According to r2SCAN+rVV10 and r2SCAN, SnBS3 (P21/c, monoclinic) has a mean longitudinal polar phonon of 21 meV.
According to DFT (r2SCAN), HfZrRh2Sb2 (R3m, rhombohedral) has a mean longitudinal polar phonon of 29 meV.
At the r2SCAN+rVV10 and r2SCAN level, Sr2ZnSbP (Cmc21, orthorhombic) shows a mean longitudinal polar phonon of 24 meV.
At the r2SCAN+rVV10 and r2SCAN level, CsYHgSe3 (Cmcm, orthorhombic) shows a mean longitudinal polar phonon of 20 meV.
At the DFT (r2SCAN) level, BaSrZnN2 (I4mm) shows a mean longitudinal polar phonon of 38 meV.
At the r2SCAN+rVV10 and r2SCAN level, BaYAgTe3 (Cmcm) shows a mean longitudinal polar phonon of 19 meV.
According to r2SCAN+rVV10 and r2SCAN, BaYAgSeS2 (Cmcm, orthorhombic) has a mean longitudinal polar phonon of 26 meV.
At the DFT (r2SCAN) level, rock salt CaS (Fm-3m, cubic) shows a mean longitudinal polar phonon of 43 meV.